DFT results

monoclinic Sc2SnSeS3 (Cm, No. 8); PET-OMat-S (machine-learned potential); isotropic aggregate V_S: 2.562 km s⁻¹; Debye temperature from elastic constants: 291.1 K
K2Li4BiSb (Pmm2); DFT-PBEsol; isotropic aggregate V_S: 1.836 km s⁻¹; Debye temperature from elastic constants: 200.3 K
Pb2BiNbO6 (C2/m); DFT-PBEsol; isotropic aggregate V_S: 1.936 km s⁻¹; Debye temperature from elastic constants: 264.6 K
Ba2MgS2BrCl (I4mm); SevenNet-0 (machine-learned potential); isotropic aggregate V_S: 1.685 km s⁻¹; Debye temperature from elastic constants: 181.8 K